DFT (PBEsol) gives a (110)-oriented Rh5Pd surface (P4/mmm) (7.6 Å thin film) a surface energy γ of 2.68 J/m^2.
hybrid DFT (HSE06) gives a (100)-oriented La5P4S surface (I4/mmm) (8.4 Å thin film) (remark: doubtful: it includes the strain energy of another functional's geometry) a surface energy γ of 1.23 J/m^2.
DFT (PBEsol) predicts that a (010)-oriented CsRbAuP surface (Ama2) (7.6 Å thin film) has a surface energy γ of 0.35 J/m^2.
hybrid DFT (HSE06) predicts that a (11-20)-oriented CuAlSe2 surface (R3m) (11.9 Å thin film) (remark: doubtful: it includes the strain energy of another functional's geometry) has a surface energy γ of 0.21 J/m^2.
DFT (r2SCAN) predicts that the (110) surface of ZrTi4Mn (C2/m) (7.8 Å film) (remark: doubtful: the cells may differ in a second way, such as a distortion that only some of them made, so their differences needn't come from the stated change) has a surface energy γ of 1.79 J/m^2.
DFT (PBEsol) gives a (101)-oriented BaMgBiH surface (P4/nmm) (8.4 Å thin film) a surface energy γ of 0.61 J/m^2.
DFT (PBEsol) predicts that a (110)-oriented IrCoGe2 surface (P4/mmm) (6.2 Å thin film) has a surface energy γ of 0.97 J/m^2.
r2SCAN+SOC gives a (100)-oriented ZrCu2Si2 surface (I4/mmm) (7.4 Å thin film) (remark: doubtful: it includes the strain energy of another functional's geometry) a surface energy γ of 1.91 J/m^2.
PET-OMat-S (machine-learned potential) predicts that a (100)-oriented BaInP surface (Pnma) (15.2 Å thin film) has a surface energy γ of 0.64 J/m^2.
DFT (r2SCAN) predicts that the (010) surface of Y3Si (Pnma) (9.0 Å film) has a surface energy γ of 1.16 J/m^2.
optB88-vdW predicts that the (110) surface of Sr3Au4Cu2 (C2/m) (8.3 Å film) (remark: doubtful: it includes the strain energy of another functional's geometry) has a surface energy γ of 0.91 J/m^2.
PET-OMat-S (machine-learned potential) predicts that a (11-20)-oriented Ti2InN surface (R-3m) (7.7 Å thin film) has a surface energy γ of 1.72 J/m^2.
hybrid DFT (HSE06) gives a (010)-oriented Ba2Au6AgZn surface (C2/m) (6.9 Å thin film) (remark: doubtful: it includes the strain energy of another functional's geometry) a surface energy γ of 0.53 J/m^2.
DFT (PBEsol) predicts that the (0001) surface of Ag8Cu (P-31m) (6.9 Å film) has a surface energy γ of 1.00 J/m^2.
DFT (r2SCAN) gives a (100)-oriented ZrRhAu surface (I4mm) (8.5 Å thin film) a surface energy γ of 2.04 J/m^2.
PET-OMAD-S (machine-learned potential) predicts that a (010)-oriented ScInGa2N4 surface (C2/m) (6.3 Å thin film) has a surface energy γ of 1.72 J/m^2.
TM predicts that a (001)-oriented TiCoGa2 surface (Cmcm) (9.2 Å thin film) (remark: doubtful: it includes the strain energy of another functional's geometry) has a surface energy γ of 2.23 J/m^2.
r2SCAN+D3(BJ) predicts that a (11-20)-oriented AlBAs2 surface (R3m) (3.7 Å thin film) has a surface energy γ of 0.65 J/m^2.
hybrid DFT (HSE06) predicts that the (010) surface of YWN3 (Pmc21) (5.9 Å film) has a surface energy γ of 0.80 J/m^2.
DFT (PBEsol) predicts that the (10-10) surface of Y2ZrIr3 (P63/mmc) (9.8 Å film) has a surface energy γ of 1.96 J/m^2.
hybrid DFT (HSE06) predicts that the (100) surface of CeRuSi3 (I4mm) (10.4 Å film) (remark: doubtful: it includes the strain energy of another functional's geometry) has a surface energy γ of 1.59 J/m^2.
DFT (LDA) gives a (10-10)-oriented La3CoAl3Si2 surface (P-62m) (12.2 Å thin film) (remark: doubtful: it includes the strain energy of another functional's geometry) a surface energy γ of 1.19 J/m^2.
hybrid DFT (HSE06) gives a (100)-oriented AuCu2SiS4 surface (I-42m) (8.0 Å thin film) (remark: doubtful: it includes the strain energy of another functional's geometry) a surface energy γ of 0.43 J/m^2.
SG4 predicts that a (11-20)-oriented LaPdP surface (P63/mmc) (4.2 Å thin film) (remark: doubtful: it includes the strain energy of another functional's geometry) has a surface energy γ of 1.35 J/m^2.